The (010) surface plane of HfPd8Al2 in No. 71 (film 10.3 angstroms in thickness) was studied in DFT-PBEsol, where its surface energy σ equals 2.08 J/m2. The (10-10) surface plane of BaLa2Se3 in No. 164 (film 7.5 angstroms in thickness) was studied in AM05 (remark: doubtful: it includes the strain energy of another functional's geometry), where its surface energy σ equals 1.20 J/m2. Within DFT-PBEsol, the (11-20) surface of Ba2TlPCl2 in P-6m2 (4.4 Å film) is found to have a surface energy σ of 0.35 J/m2. The (101) surface plane of Fe5Co3Pd2 in No. 123 (film 5.4 angstroms in thickness) was studied in DFT-HSE06 (remark: doubtful: it includes the strain energy of another functional's geometry), where its surface energy σ equals 2.21 J/m2. The (010) surface of Y6ZnSe5 in C2/m (6.1 Å film) was studied in DFT-HSE06 (remark: doubtful: it includes the strain energy of another functional's geometry), where its surface energy σ equals 0.92 J/m2. Within r2SCAN+rVV10, the (11-20) surface of delta-Al3Ni2 in P-3m1 (4.0 Å film) is found to have a surface energy σ of 2.05 J/m2. Within MACE-MPA-0 (machine-learned potential), the (110) surface plane of Ti3Co2Al in No. 123 (film 6.0 angstroms in thickness) is found to have a surface energy σ of 1.81 J/m2. Within PBEsol+D3, the (11-20) surface plane of Ga2Al2NP3 in No. 156 (film 7.3 angstroms in thickness) (remark: doubtful: it includes the strain energy of another functional's geometry) is found to have a surface energy σ of 0.74 J/m2.